SrScSb (P4/nmm)
functional: a learned potential, on slabs that it relaxed and DFT didn't
average surface energy of the equilibrium crystal shape from slabs relaxed with a machine-learned potential rather than DFT: 0.67 J/m²
fractional contribution of the dominant facet family to the Wulff surface area, using MLFF-relaxed rather than DFT-relaxed slabs: 40 %
flatness of the equilibrium crystal shape from slabs relaxed with a machine-learning potential rather than DFT: 1.8
Wulff shape elongation (MLIP-relaxed slabs, no DFT relaxation): 1
equilibrium morphology sphericity (slabs optimised by ML potential, not by DFT): 0.87

Na2Pd5AlI2Cl2 (I4/mmm, tetragonal), face: (0 0 1)
functional: a learned potential, on slabs that it relaxed and DFT didn't
average surface energy of the equilibrium crystal shape from slabs relaxed with a machine-learned potential rather than DFT: 0.20 J/m²
fractional contribution of the dominant facet family to the Wulff surface area, using MLFF-relaxed rather than DFT-relaxed slabs: 81 %
flatness of the equilibrium crystal shape from slabs relaxed with a machine-learning potential rather than DFT: 7.76
Wulff shape elongation (MLIP-relaxed slabs, no DFT relaxation): 1
equilibrium morphology sphericity (slabs optimised by ML potential, not by DFT): 0.50
area fraction of {001} facets in the Wulff shape (MLIP-relaxed slabs, no DFT relaxation): 81 %

NbCo4P2 (P42/mnm, tetragonal)
functional: a learned potential, on slabs that it relaxed and DFT didn't
average surface energy of the equilibrium crystal shape from slabs relaxed with a machine-learned potential rather than DFT: 2.43 J/m²
fractional contribution of the dominant facet family to the Wulff surface area, using MLFF-relaxed rather than DFT-relaxed slabs: 51 %
flatness of the equilibrium crystal shape from slabs relaxed with a machine-learning potential rather than DFT: 1.01
Wulff shape elongation (MLIP-relaxed slabs, no DFT relaxation): 1
equilibrium morphology sphericity (slabs optimised by ML potential, not by DFT): 0.96

Ca5Bi3 (P63/mcm), face: (0 0 1)
functional: a learned potential, on slabs that it relaxed and DFT didn't
average surface energy of the equilibrium crystal shape from slabs relaxed with a machine-learned potential rather than DFT: 0.67 J/m²
fractional contribution of the dominant facet family to the Wulff surface area, using MLFF-relaxed rather than DFT-relaxed slabs: 38 %
flatness of the equilibrium crystal shape from slabs relaxed with a machine-learning potential rather than DFT: 1.41
Wulff shape elongation (MLIP-relaxed slabs, no DFT relaxation): 1
equilibrium morphology sphericity (slabs optimised by ML potential, not by DFT): 0.95
area fraction of {001} facets in the Wulff shape (MLIP-relaxed slabs, no DFT relaxation): 5 %